First-principles data

We ran SCAN+rVV10 on triclinic AlPS₂TeSe in P1, triclinic and found that its formation energy from the elements is -0.48 eV/atom.
We ran LDA on tetragonal TiCu₂ in P4/nmm, tetragonal and found that its formation energy from the elements is -0.07 eV/atom.
We ran HSE06 on trigonal Ga₅AlN₂As₄ in P3m1, trigonal (remark: doubtful: it includes the strain energy of another functional's geometry) and found that its formation energy from the elements is -0.22 eV/atom.
When orthorhombic AgRhF₄ in Cmmm, orthorhombic is calculated with r2SCAN+D3(BJ)-ATM, the formation energy from the elements is -1.55 eV/atom.
When trigonal GaAl₂P₂As in P3m1, trigonal is calculated with GGA-PBEsol, the formation energy from the elements is -0.47 eV/atom.
When monoclinic Hf₃Zr₃As₃P₂N in Cm, monoclinic is calculated with r²SCAN, the formation energy from the elements is -1.39 eV/atom.
When tetragonal Y₃RuAu₂ in P4/mmm, tetragonal is calculated with vdW-DF3-opt2, the formation energy from the elements is -0.74 eV/atom.
When cubic Sc₃NiAl₄ in Im3̄m, cubic is calculated with vdW-DF-C09 (remark: doubtful: it includes the strain energy of another functional's geometry), the formation energy from the elements is -0.35 eV/atom.
When CsCdAs in C2/m is calculated with GGA-PBEsol, the formation energy from the elements is -0.32 eV/atom.
We ran HSE06 on tetragonal Mg₆InAl in P4/mmm, tetragonal (remark: doubtful: it includes the strain energy of another functional's geometry) and found that its formation energy from the elements is -0.04 eV/atom.
We ran r²SCAN on orthorhombic barium silicide and found that its formation energy from the elements is -0.46 eV/atom. In the lab, it shows a formation enthalpy of -36.6 kcal/mol (298 K).
When BaHfN2 in I-42d is calculated with GGA-PBEsol, the formation energy from the elements is -1.41 eV/atom.
We ran r²SCAN on orthorhombic Sr₂FeO₃ in Immm, orthorhombic (remark: doubtful) and found that its formation energy from the elements is -2.48 eV/atom.
When rhombohedral Sn₃NO₄F₃ in R3, rhombohedral is calculated with SevenNet-0 (machine-learned potential), the formation energy from the elements is -1.35 eV/atom.
We ran GGA-PBEsol on tetragonal MgZnTe₂ in I4̄2d, tetragonal and found that its formation energy from the elements is -0.60 eV/atom.
We ran GGA-PBEsol on cubic YPd₄Ag in F4̄3m, cubic and found that its formation energy from the elements is -0.54 eV/atom.
We ran r²SCAN on rhombohedral Mg₂SiGeSe₆ in R3, rhombohedral and found that its formation energy from the elements is -0.65 eV/atom.
When rhombohedral Zr₂SiN in R3̄m, rhombohedral is calculated with r²SCAN, the formation energy from the elements is -1.17 eV/atom.
When AsGaO2S in P4mm is calculated with LDA, the formation energy from the elements is -1.27 eV/atom.
We ran SOGGA on monoclinic Na₂LaBiSe₂S₂ in P2/m, monoclinic (remark: doubtful: it includes the strain energy of another functional's geometry) and found that its formation energy from the elements is -1.20 eV/atom.
When cubic Cs₂NaZnF₆ in Fm3̄m, cubic is calculated with r2SCAN+SOC, the formation energy from the elements is -2.62 eV/atom.
When tetragonal In₅GaAs₆ in P4̄m2, tetragonal is calculated with r²SCAN, the formation energy from the elements is -0.39 eV/atom.
When Ta2W2O11 in R-3m is calculated with LAK (remark: doubtful: it includes the strain energy of another functional's geometry), the formation energy from the elements is -2.76 eV/atom.
We ran HSE06 on tetragonal WIr₄Al₃ in P4/mmm, tetragonal and found that its formation energy from the elements is -0.93 eV/atom.